Computed values

With PBEsol on rescaled r²SCAN geometries, we obtain for an unsupported 1.79-nm-thick nanosheet with (100) faces, made of aluminum in Fm-3m ([001] transport, 9 ML slab, 300 K) (remark: not checked against measurements) a ballistic conductance per width (Fermi level shifted by -0.2 eV) of 32.1 G₀/nm, a ballistic conductance per width (Fermi level shifted by -0.1 eV) of 32.6 G₀/nm, a ballistic conductance per width (Fermi level shifted by +0.1 eV) of 34.8 G₀/nm and a ballistic conductance per width (Fermi level shifted by +0.2 eV) of 35.6 G₀/nm.